Calculations on BaSrLaWO6 (P222) with r²SCAN+U yield a number of electrons in occupied 5p states per Ba atom of 5.9, a centre of gravity of the occupied Ba 5p states with respect to the top of the valence band of -13.21 eV, a number of electrons in occupied 5d states per La atom of 1.3, a centre of gravity of the occupied La 5d states with respect to the top of the valence band of -4.51 eV, a number of electrons in occupied 4f states per La atom of 0.3 and a centre of gravity of the occupied La 4f states with respect to the top of the valence band of -3.54 eV.

Calculations on C9H11MnN9O2 (C2/c) with r²SCAN+rVV10 yield a number of electrons in occupied 3d states per Mn atom of 5.2, a centre of gravity of the occupied Mn 3d states with respect to the top of the valence band of -1.91 eV, a number of electrons in occupied 2p states per C atom of 2.6, a centre of gravity of the occupied C 2p states with respect to the top of the valence band of -5.90 eV, a number of electrons in occupied 2p states per O atom of 4.4 and a centre of gravity of the occupied O 2p states with respect to the top of the valence band of -5.90 eV.

With r²SCAN+rVV10, we obtain for BaAgScSe3 (Pnma) a number of electrons in occupied 4d states per Ag atom of 9.8, a centre of gravity of the occupied Ag 4d states with respect to the top of the valence band of -4.18 eV, a number of electrons in occupied 5p states per Ba atom of 6.0, a centre of gravity of the occupied Ba 5p states with respect to the top of the valence band of -13.07 eV, a number of electrons in occupied 3d states per Sc atom of 1.6 and a number of electrons in occupied 4p states per Se atom of 5.0.

With r²SCAN+rVV10, we obtain for AgTe2S (Cm) a number of electrons in occupied 3p states per S atom of 4.6 and a centroid of the occupied S 3p PDOS (E_F = 0) of -3.52 eV.

Calculations on PrMnGe (P4/nmm) with r²SCAN yield a number of electrons in occupied 4p states per Ge atom of 3.4 and a centroid of the occupied Ge 4p PDOS (E_F = 0) of -2.51 eV.

Calculations on beta-Ca3N2 with r²SCAN yield a number of electrons in occupied 2p states per N atom of 4.9 and a centre of gravity of the occupied N 2p states with respect to the top of the valence band of -0.76 eV.

With r²SCAN+rVV10, we obtain for C24H38Br2NiO2P2 (P-1) a number of electrons in occupied 3d states per Ni atom of 8.8, a centre of gravity of the occupied Ni 3d states with respect to the top of the valence band of -0.96 eV, a number of electrons in occupied 1s states per H atom of 0.7, a centre of gravity of the occupied H 1s states with respect to the top of the valence band of -5.42 eV, a number of electrons in occupied 2p states per C atom of 3.0 and a centre of gravity of the occupied C 2p states with respect to the top of the valence band of -5.10 eV.

With r²SCAN, we obtain for Ca2LaNi8Pt (R-3m) a number of electrons in occupied 5d states per La atom of 2.6, a centroid of the occupied La 5d PDOS (E_F = 0) of -2.93 eV, a number of electrons in occupied 4f states per La atom of 0.3, a centroid of the occupied La 4f PDOS (E_F = 0) of -1.89 eV, a number of electrons in occupied 3d states per Ni atom of 8.9 and a centroid of the occupied Ni 3d PDOS (E_F = 0) of -1.79 eV.

Calculations on simple hexagonal graphite (C) with r²SCAN+rVV10 yield a number of electrons in occupied 2p states per C atom of 2.9 and a centroid of the occupied C 2p PDOS (E_F = 0) of -7.14 eV.

With r²SCAN+rVV10, we obtain for La3Si3Cl2 (C2/m) a number of electrons in occupied 3p states per Cl atom of 5.3 and a centroid of the occupied Cl 3p PDOS (E_F = 0) of -5.79 eV.

Calculations on C26H22Ag2F14O4S2 (P-1) with r²SCAN+rVV10 yield a number of electrons in occupied 4d states per Ag atom of 9.9, a centre of gravity of the occupied Ag 4d states with respect to the top of the valence band of -2.43 eV, a number of electrons in occupied 1s states per H atom of 0.7, a centre of gravity of the occupied H 1s states with respect to the top of the valence band of -5.76 eV, a number of electrons in occupied 2p states per C atom of 2.5 and a centre of gravity of the occupied C 2p states with respect to the top of the valence band of -5.66 eV.

With r²SCAN+U, we obtain for AgCoPO4 (P-1) a number of electrons in occupied 4d states per Ag atom of 9.9, a centre of gravity of the occupied Ag 4d states with respect to the top of the valence band of -1.95 eV, a number of electrons in occupied 3d states per Co atom of 7.2, a centre of gravity of the occupied Co 3d states with respect to the top of the valence band of -3.03 eV, a number of electrons in occupied 3p states per P atom of 1.0 and a centre of gravity of the occupied P 3p states with respect to the top of the valence band of -6.38 eV.

With r²SCAN, we obtain for Pt3Cu2Au (P-3m1) a number of electrons in occupied 5d states per Pt atom of 9.1, a centroid of the occupied Pt 5d PDOS (E_F = 0) of -3.21 eV, a number of electrons in occupied 3d states per Cu atom of 9.8, a centroid of the occupied Cu 3d PDOS (E_F = 0) of -2.25 eV, a number of electrons in occupied 5d states per Au atom of 9.7 and a centroid of the occupied Au 5d PDOS (E_F = 0) of -4.35 eV.

With r²SCAN+rVV10, we obtain for SrSmInBr6 (P-31c) a number of electrons in occupied 5d states per Sm atom of 1.7, a number of electrons in occupied 5s states per In atom of 2.0, a centre of gravity of the occupied In 5s states with respect to the top of the valence band of -2.26 eV, a number of electrons in occupied 5p states per In atom of 0.8, a number of electrons in occupied 4p states per Br atom of 5.5 and a centre of gravity of the occupied Br 4p states with respect to the top of the valence band of -2.44 eV.

Calculations on ordered ScGa0.5Al1.5 (Pmm2) with r²SCAN yield a number of electrons in occupied 3d states per Sc atom of 2.0, a centroid of the occupied Sc 3d PDOS (E_F = 0) of -1.79 eV, a number of electrons in occupied 4s states per Ga atom of 1.0, a centroid of the occupied Ga 4s PDOS (E_F = 0) of -7.29 eV, a number of electrons in occupied 4p states per Ga atom of 2.4 and a centroid of the occupied Ga 4p PDOS (E_F = 0) of -3.34 eV.

With r²SCAN, we obtain for YPt3Ga2 (P6/mmm) a number of electrons in occupied 4d states per Y atom of 1.9, a centroid of the occupied Y 4d PDOS (E_F = 0) of -3.09 eV, a number of electrons in occupied 5d states per Pt atom of 8.9, a centroid of the occupied Pt 5d PDOS (E_F = 0) of -4.05 eV, a number of electrons in occupied 4s states per Ga atom of 1.1 and a centroid of the occupied Ga 4s PDOS (E_F = 0) of -7.80 eV.

Calculations on Sr2FeCuSn4 (Amm2) with r²SCAN yield a number of electrons in occupied 5p states per Sn atom of 3.3 and a centroid of the occupied Sn 5p PDOS (E_F = 0) of -2.52 eV.

Calculations on C4H8F4MoN2O4Zn (P3121) with r²SCAN+rVV10 yield a number of electrons in occupied 2p states per F atom of 5.6 and a centre of gravity of the occupied F 2p states with respect to the top of the valence band of -3.61 eV.

With r²SCAN+rVV10, we obtain for In2GeTe4 (I-42m) a number of electrons in occupied 5s states per In atom of 1.1, a centroid of the occupied In 5s PDOS (E_F = 0) of -6.91 eV, a number of electrons in occupied 5p states per In atom of 1.7, a number of electrons in occupied 4s states per Ge atom of 1.9, a centroid of the occupied Ge 4s PDOS (E_F = 0) of -7.54 eV and a number of electrons in occupied 4p states per Ge atom of 2.1.

Calculations on MgZnGeO4 (Imma) with r²SCAN yield a number of electrons in occupied 2p states per O atom of 5.2 and a centre of gravity of the occupied O 2p states with respect to the top of the valence band of -2.84 eV.

With r²SCAN+rVV10, we obtain for Cs4Rb2BiSb (P-6m2) a number of electrons in occupied 5p states per Cs atom of 6.0, a centre of gravity of the occupied Cs 5p states with respect to the top of the valence band of -10.00 eV, a number of electrons in occupied 4p states per Rb atom of 6.0, a centre of gravity of the occupied Rb 4p states with respect to the top of the valence band of -12.36 eV, a number of electrons in occupied 6s states per Bi atom of 1.8 and a centre of gravity of the occupied Bi 6s states with respect to the top of the valence band of -8.89 eV.

With r²SCAN, we obtain for NiPd2Pt (C2/m) a number of electrons in occupied 3d states per Ni atom of 8.6, a centroid of the occupied Ni 3d PDOS (E_F = 0) of -2.22 eV, a number of electrons in occupied 4d states per Pd atom of 9.3, a centroid of the occupied Pd 4d PDOS (E_F = 0) of -2.94 eV, a number of electrons in occupied 5d states per Pt atom of 9.0 and a centroid of the occupied Pt 5d PDOS (E_F = 0) of -3.12 eV.

Calculations on Sr5SnSe6 (C2/m) with r²SCAN+rVV10 yield a number of electrons in occupied 5s states per Sn atom of 1.9, a centre of gravity of the occupied Sn 5s states with respect to the top of the valence band of -5.07 eV, a number of electrons in occupied 5p states per Sn atom of 1.7, a number of electrons in occupied 4p states per Se atom of 5.3 and a centre of gravity of the occupied Se 4p states with respect to the top of the valence band of -1.72 eV.

Calculations on Ta3Al3C (Fd-3m) with r²SCAN yield a number of electrons in occupied 5d states per Ta atom of 4.0, a centroid of the occupied Ta 5d PDOS (E_F = 0) of -2.95 eV, a number of electrons in occupied 3p states per Al atom of 2.3, a centroid of the occupied Al 3p PDOS (E_F = 0) of -4.34 eV, a number of electrons in occupied 2p states per C atom of 3.3 and a centroid of the occupied C 2p PDOS (E_F = 0) of -4.54 eV.

Calculations on Mn3Rh3Se8 (R-3m) with r²SCAN yield a number of electrons in occupied 3d states per Mn atom of 5.3, a centroid of the occupied Mn 3d PDOS (E_F = 0) of -3.51 eV, a number of electrons in occupied 4d states per Rh atom of 8.0, a centroid of the occupied Rh 4d PDOS (E_F = 0) of -2.85 eV, a number of electrons in occupied 4p states per Se atom of 4.6 and a centroid of the occupied Se 4p PDOS (E_F = 0) of -3.73 eV.

With r²SCAN+rVV10, we obtain for C20H14Cl2 (P21/c) a number of electrons in occupied 2p states per C atom of 3.1, a number of electrons in occupied 1s states per H atom of 0.7, a centre of gravity of the occupied H 1s states with respect to the top of the valence band of -5.84 eV, a number of electrons in occupied 3p states per Cl atom of 5.1 and a centre of gravity of the occupied Cl 3p states with respect to the top of the valence band of -3.89 eV.

With r²SCAN, we obtain for Y3Pd4 (R-3) a number of electrons in occupied 4d states per Y atom of 1.9, a centroid of the occupied Y 4d PDOS (E_F = 0) of -2.61 eV, a number of electrons in occupied 4d states per Pd atom of 9.3 and a centroid of the occupied Pd 4d PDOS (E_F = 0) of -3.33 eV.

Calculations on UMoB4 (Pbam) with r²SCAN yield a number of electrons in occupied 6d states per U atom of 2.7, a centroid of the occupied U 6d PDOS (E_F = 0) of -4.11 eV, a number of electrons in occupied 5f states per U atom of 2.8, a centroid of the occupied U 5f PDOS (E_F = 0) of -1.09 eV, a number of electrons in occupied 4d states per Mo atom of 4.9 and a centroid of the occupied Mo 4d PDOS (E_F = 0) of -3.13 eV.

Calculations on La2Ir4CuP3 (P-4m2) with r²SCAN yield a number of electrons in occupied 5d states per La atom of 2.3, a centroid of the occupied La 5d PDOS (E_F = 0) of -3.42 eV, a number of electrons in occupied 4f states per La atom of 0.2, a centroid of the occupied La 4f PDOS (E_F = 0) of -2.36 eV, a number of electrons in occupied 5d states per Ir atom of 7.9 and a centroid of the occupied Ir 5d PDOS (E_F = 0) of -3.53 eV.

Calculations on Sr2MgAl2 (Immm) with r²SCAN yield a number of electrons in occupied 3p states per Al atom of 3.0 and a centroid of the occupied Al 3p PDOS (E_F = 0) of -1.70 eV.

Calculations on RbNa2InBr4 (P2/m) with r²SCAN+rVV10 yield a number of electrons in occupied 4p states per Rb atom of 6.0, a centre of gravity of the occupied Rb 4p states with respect to the top of the valence band of -10.21 eV, a number of electrons in occupied 5s states per In atom of 1.9, a centre of gravity of the occupied In 5s states with respect to the top of the valence band of -2.46 eV, a number of electrons in occupied 5p states per In atom of 0.9 and a number of electrons in occupied 4p states per Br atom of 5.6.

Calculations on CsTmZnSe3 (Cmcm) with r²SCAN+rVV10 yield a number of electrons in occupied 5p states per Cs atom of 6.0, a centre of gravity of the occupied Cs 5p states with respect to the top of the valence band of -8.00 eV, a number of electrons in occupied 5d states per Tm atom of 1.9, a number of electrons in occupied 3d states per Zn atom of 10, a centre of gravity of the occupied Zn 3d states with respect to the top of the valence band of -6.46 eV and a number of electrons in occupied 4p states per Se atom of 4.9.